tetragonal NbTmSi (P4/nmm), (001) face
functional: r²SCAN
meta-GGA (r2SCAN) adsorption energy for *H: -0.56 eV
meta-GGA (r2SCAN) adsorption energy for *N: -1.60 eV
E_ads(H) − E_ads(N) (r2SCAN): 1.04 eV

B2 RhGa (Pm-3m), (110) surface
functional: r²SCAN
meta-GGA (r2SCAN) adsorption energy for *H: -0.34 eV
meta-GGA (r2SCAN) adsorption energy for *S: -1.165 eV
E_ads(H) − E_ads(S) (r2SCAN): 0.82 eV

monoclinic InRu3Co (Cm), (100) face
functional: r²SCAN
meta-GGA (r2SCAN) adsorption energy for *H: -0.40 eV
meta-GGA (r2SCAN) adsorption energy for *N: -1.02 eV
E_ads(H) − E_ads(N) (r2SCAN): 0.623 eV

Pd6Si (Cmcm)
functional: r²SCAN
meta-GGA (r2SCAN) adsorption energy for *H: -0.59 eV